Computed values

compound & symmetry & case & expt. & theory & remark & energy of formation [eV/atom] \\
\hline
VSnSe4 & P-3m1 & - & - & r²SCAN+rVV10 & doubtful: it includes the strain energy of another functional's geometry & -0.58 \\
ordered SnS0.5Se1.5 & P-3m1 & P-3m1-type order, 25% pairs of dissimilar atoms & - & r²SCAN+D3(BJ) & - & -0.47 \\
Hg2SbCl & R3m & - & - & revPBE+D3(BJ) & - & -0.07 \\
ordered W0.5Mo0.5OS & P-6m2 & - & - & rSCAN & doubtful: it includes the strain energy of another functional's geometry & -1.35 \\
ordered Na0.5Li0.5S & P-3m1 & - & - & PBEsol & - & -0.87 \\
IrCo2 & C2/c & - & - & MACE-MPA-0 (machine-learned potential) & - & 0.02 \\
ordered Mg0.4Cd0.4Hg0.2Se & P3m1 & - & - & PET-OMat-S (machine-learned potential) & - & -0.78 \\
Pt4CoAl3 & P3m1 & - & - & PBEsol & - & -0.54 \\
GeSSe & - & freestanding sheet & - & PBE & - & -0.15 \\
Al6P5As & P3m1 & - & - & PBE & - & -0.60 \\
NbSi5C3Ge3 & P3m1 & - & - & rSCAN & doubtful: it includes the strain energy of another functional's geometry & 0.20 \\
HfZr2N3 & P21/m & - & - & PBEsol & doubtful: it includes the strain energy of another functional's geometry & -1.97 \\
ordered LiCa2Hg0.5Cd0.5 & R-3m & - & - & PBE & - & -0.27 \\
ordered ZrS0.5Se1.5 & P-3m1 & - & - & PBE+D3(BJ) & - & -1.42 \\
Ge4Bi3SbTe10 & Pm & - & - & rev-vdW-DF2 & doubtful & -0.14 \\
CoAg & P-6m2 & - & - & PBE & - & 0.44 \\
Hf4Zr3N7 & R-3m & - & - & rev-vdW-DF2 & doubtful: it includes the strain energy of another functional's geometry & -2.05 \\
ordered CdS0.5Se0.5 & Cm & - & - & PBEsol & - & -0.58 \\
Zr6Fe16Si7 & Fm-3m & - & - & PBE & - & -0.56 \\
In2AsSb & P-4m2 & - & - & LDA & - & -0.13 \\
PbRuO3S & Amm2 & - & - & SevenNet-l3i5 (machine-learned potential) & - & -0.63 \\
PbGeSi4N8 & Pm & - & - & PET-OMat-S (machine-learned potential) & - & -0.51 \\
ordered AlP0.5As0.5 & F-43m & - & - & PBEsol & - & -0.50 \\
ordered Mg0.5CdHg0.5CaO3 & Cm & - & - & SevenNet-l3i5 (machine-learned potential) & - & -1.75 \\
Sr2ScNbO6 & C2/c & - & - & SevenNet-l3i5+D3(BJ) (machine-learned potential) & - & -3.17 \\
zinc-blende NbN & F-43m & - & NbN (phase not stated): formation enthalpy = -56.2 kcal/mol, or -1.22 eV/atom (298 K) & r2SCAN & doubtful: it includes the strain energy of another functional's geometry & -0.89 \\
Y2Fe2Co15 & R-3m & - & - & PBE & - & -0.11 \\
cubic palladium diselenide & - & - & - & PBE & - & -0.25 \\
ordered In0.75Ga0.25Te0.375Se0.625 & Pm & - & - & r²SCAN+D3(BJ) & - & -0.54 \\
GeS (germanium monosulfide) & F-43m & - & GeS (Pnma): formation enthalpy = -69 kJ/mol, or -0.358 eV/atom (298 K) & PBE & doubtful: it includes the strain energy of another functional's geometry & 0.03 \\
Ti4IrPd3 & P4/mmm & - & - & SCAN & doubtful: it includes the strain energy of another functional's geometry & -0.71 \\
ordered Cs1.5K0.5AgBi & Pm & - & - & PET-OMat-S (machine-learned potential) & - & -0.32 \\